DFT results

DFT-PBEsol predicts that a (010)-oriented LaAu surface (Cmcm, orthorhombic) (11.4 Å film) has a mean distance to the nearest neighbour of 3.086 Å, a distance between the film's outermost nuclei of 8.687 Å and a shortest distance between two atoms of 3.031 Å.
DFT-PBEsol gives the (010) surface of CdZnSe2 (Cm) (4.1 Å film) a mean distance to the nearest neighbour of 2.422 Å, a distance between the film's outermost nuclei of 2.978 Å and a shortest distance between two atoms of 2.365 Å.